Task: estimate the r2SCAN+rVV10 result for CsLaSeS (R3m).
Answer: normalized first moment of the occupied Se 4p projected density of states about the VBM -0.81 eV, S 3p PDOS per atom integrated over occupied states 4.9 and normalized first moment of the occupied S 3p projected density of states about the VBM -1.21 eV

Task: estimate the r2SCAN+rVV10 result for Rb3BAs2 (C2/c).
Answer: normalized first moment of the occupied As 4p projected density of states about the VBM -1.44 eV

Task: estimate the r2SCAN+U result for Cs2KPuCl6 (P2_1/c).
Answer: normalized first moment of the occupied Pu 5f projected density of states about the VBM -0.54 eV, Cl 3p PDOS per atom integrated over occupied states 5.6 and normalized first moment of the occupied Cl 3p projected density of states about the VBM -2.63 eV

Task: estimate the r2SCAN+rVV10 result for K2LiSbI6 (R3).
Answer: normalized first moment of the occupied I 5p projected density of states about the VBM -1.42 eV

Task: estimate the r2SCAN+rVV10 result for K2PbSnS4 (Pmn2_1).
Answer: normalized first moment of the occupied Sn 5s projected density of states about the VBM -7.88 eV, Sn 5p PDOS per atom integrated over occupied states 2.0, S 3p PDOS per atom integrated over occupied states 4.9 and normalized first moment of the occupied S 3p projected density of states about the VBM -1.48 eV

Q: What does r2SCAN+rVV10 give for Tl2HgZnCl6 (C2/m)?
A: The normalized first moment of the occupied Zn 3d projected density of states about the VBM is -5.46 eV, the Cl 3p PDOS per atom integrated over occupied states is 5.6 and the normalized first moment of the occupied Cl 3p projected density of states about the VBM is -1.83 eV.

Q: What does r2SCAN+rVV10 give for IrAsS4 (C2/m)?
A: The normalized first moment of the occupied S 3p projected density of states about the VBM is -3.43 eV.

Q: What does r2SCAN+rVV10 give for K2Rh2NpSe6 (C2/m)?
A: The normalized first moment of the occupied Np 5f projected density of states about the VBM is -0.55 eV, the Se 4p PDOS per atom integrated over occupied states is 4.5 and the normalized first moment of the occupied Se 4p projected density of states about the VBM is -2.70 eV.

Q: What does r2SCAN+rVV10 give for TlAgHg2Cl8 (P-1)?
A: The normalized first moment of the occupied Hg 5d projected density of states about the VBM is -6.39 eV, the Cl 3p PDOS per atom integrated over occupied states is 5.5 and the normalized first moment of the occupied Cl 3p projected density of states about the VBM is -2.77 eV.

Task: estimate the r2SCAN+rVV10 result for BaGdAgSeS2 (Cmcm).
Answer: normalized first moment of the occupied Gd 4f projected density of states about the VBM -4.61 eV, Se 4p PDOS per atom integrated over occupied states 5.0, normalized first moment of the occupied Se 4p projected density of states about the VBM -2.40 eV, S 3p PDOS per atom integrated over occupied states 5.0 and normalized first moment of the occupied S 3p projected density of states about the VBM -2.08 eV

Q: What does r2SCAN give for Ba2CrNbS6 (C2/m)?
A: The normalized first moment of the occupied S 3p projected density of states about the VBM is -2.34 eV.

Task: estimate the r2SCAN result for AcCuAsH (P3m1).
Answer: normalized first moment of the occupied As 4s projected density of states about the VBM -10.78 eV, As 4p PDOS per atom integrated over occupied states 3.9, normalized first moment of the occupied As 4p projected density of states about the VBM -2.74 eV, H 1s PDOS per atom integrated over occupied states 1.1 and normalized first moment of the occupied H 1s projected density of states about the VBM -4.76 eV

Q: What does r2SCAN+rVV10 give for Rb3AgPu2Se6 (C2/m)?
A: The normalized first moment of the occupied Pu 5f projected density of states about the VBM is -1.37 eV, the Se 4p PDOS per atom integrated over occupied states is 4.7 and the normalized first moment of the occupied Se 4p projected density of states about the VBM is -1.76 eV.

Task: estimate the r2SCAN+rVV10 result for Tl(H2)(SH) (Pmc2_1).
Answer: normalized first moment of the occupied S 3p projected density of states about the VBM -2.39 eV

Task: estimate the r2SCAN+rVV10 result for Na2Tl3AgCl6 (C2/m).
Answer: normalized first moment of the occupied Cl 3p projected density of states about the VBM -2.42 eV

Q: What does r2SCAN+U+rVV10 give for LiTl2MnBr5 (Cmc2_1)?
A: The normalized first moment of the occupied Br 4p projected density of states about the VBM is -2.20 eV.